Computed values

monoclinic Sr2PdZnSi6 in No. 8, at 5 GPa by PET-OMat-S (machine-learned potential) -> volume 18 Å^3/atom
BiSb3Te6, 2D slab by PBE -> ionization potential 5.0 eV
NiAs-type NiBi in No. 194, biaxially strained by -1.6% in the (11-20) plane by LDA -> density of states N(E) averaged over approximately E_F ± 0.2 eV 0.641 states/eV per atom
monoclinic Cd4HgS2Te3 in No. 8, biaxially strained by +1% in the (100) plane by HSE06@PBE -> calculated minimum vertical band gap 0.767 eV
In2O3 in Pbcn, +4.5% shear strain between [010] and [100] by PBE -> strain energy 5.856 meV atom⁻¹, stress in shear 3.244 GPa
tetragonal In2PN in No. 115 by RPBE -> calculated bandgap 0.0 eV
orthorhombic Ru3NiRh2Al6 in No. 65 by TPSS (remark: doubtful: it includes the strain energy of another functional's geometry) -> formation energy per atom -0.8 eV per atom
B32 LiCd by PBEsol -> density of states N(E) averaged over approximately E_F ± 0.2 eV 0.323 states/eV per atom, Fermi-surface average of v_F 10.42 10⁵ m/s, polarization-averaged intraband plasma energy 7.369 eV, orientation-averaged ρλ product 9.937 10⁻¹⁶ Ω m²